BaMg2Tl [Fm-3m], Sn substituting for Tl, 1 in 8 by r²SCAN -> substitution energy E_sub -0.26 eV
ordered Si0.75Ge0.25O2 [C2], neutral antisite germanium on the silicon sublattice (site 1 of 2), 24-atom cell, from the pure elements by PBE+D3(BJ) -> E_f 3.70 eV
ordered Si0.5Ge0.5 [P3m1], indium substituting for silicon, 1 in 18 by GGA-PBEsol (remark: doubtful) -> substitution energy E_sub 0.78 eV
ordered PtS1.5Te0.5 [P3m1], arsenic substituting for sulfur (site 2 of 3), 1 in 12 by vdW-DF-C09 -> average DOS within approximately ±0.4 eV of the Fermi level 0.294 states/eV per atom